Calculated properties

vdW-DF predicts that orthorhombic GaAl2P2Sb (Imm2) has a calculated energy gap of 0.78 eV.